Compound, Space group, Functional, Remark, Magnetic moment [μB/atom]
PtSbP, P213, DFT-PBE, -, 0.00
magnesium thorium oxide MgThO3, "Pnma, no. 62", DFT-PBE, -, 0.00
magnesium orthotitanate (Mg2TiO4), "Pbam, no. 55", DFT-r2SCAN, -, 0.00
Ir2MnAl, P4/mmm, DFT-r2SCAN, the magnetic order is undecided, 0.00
thallium aluminum selenide TlAlSe3, "Cc, no. 9", HSEsol, -, 0.00
CuBe8C4, R3m, r2SCAN+rVV10, -, 0.00
lutetium cobalt sulfide LuCoS, "F-43m, no. 216", DFT-PBE, -, 0.00
lanthanum nickel arsenide LaNi5As3, "Cmcm, no. 63", DFT-r2SCAN, -, 0.00
sodium strontium aluminum phosphide Na3Sr3AlP4, "P63mc, no. 186", r2SCAN+rVV10, -, 0.00
sodium calcium gadolinium telluride NaCa2GdTe4, "I4/mmm, no. 139", DFT-r2SCAN, -, 0.00
magnesium zinc manganese oxide Mg6ZnMnO8, "P4/mmm, no. 123", r2SCAN+U, -, 0.00
C49 hafnium disilicide, -, DFT-PBE, -, 0.00
Rb2LiInI6, R-3, r2SCAN+rVV10, -, 0.00
SrCdPb, C2/m, DFT-r2SCAN, -, 0.00
tricadmium silicate (Cd3SiO5), "P4/nmm, no. 129", DFT-r2SCAN, -, 0.00
BaCuBS3, "Pnma, no. 62", DFT-r2SCAN, -, 0.00
hafnium tantalum tungsten carbide HfTa2W2C5, "P3m1, no. 156", DFT-r2SCAN, -, 0.00
copper manganese oxide Cu2Mn2O5, "C2/m, no. 12", DFT-r2SCAN, -, 0.67
Cr2(CN2)3, C2/m, DFT-PBE, -, 0.00
intermetallic MnNiBeAl, "F-43m, no. 216", DFT-r2SCAN, -, 0.98
intermetallic SrCdZn, "P-6m2, no. 187", DFT-r2SCAN, -, 0.00
barium aluminum germanide Ba7Al4Ge9, "Fmm2, no. 42", DFT-r2SCAN, -, 0.00
intermetallic Zr4Mn5Co7Ir4, "I-4, no. 82", DFT-r2SCAN, -, 1.52
RbTaF6, P6322, DFT-PBE, -, 0.00
wulfenite (lead(II) molybdate), -, DFT-PBE, -, 0.00
rubidium technetium nitride RbTcN2, "I-42d, no. 122", r2SCAN+rVV10, -, 0.00
LiBH4S4, "Pc, no. 7", DFT-r2SCAN, -, 0.00
Li3Mn2(PO4)3, P-1, r2SCAN+U, -, 0.00
intermetallic PtAuIn4, "P4/mmm, no. 123", DFT-r2SCAN, -, 0.00
intermetallic Y3MnNi8, "R-3m, no. 166", DFT-r2SCAN, -, 0.43
Cs2NaAsO4, "P21/m, no. 11", DFT-r2SCAN, -, 0.00
LaFeI5Br, "P1, no. 1", r2SCAN+rVV10, -, 0.00